HISS predicts that silicon-site vanadium adjacent to silicon-site scandium in 4H-CSi (kk configuration on Si sites, total magnetic moment 1 μ_B for q = -1 and 2 μ_B for q = -2) (remark: the pair isn't bound at some charges; such values missed their lab check) has a PL FWHM (0 K, hole capture, initial charge -2) of 0.47 eV.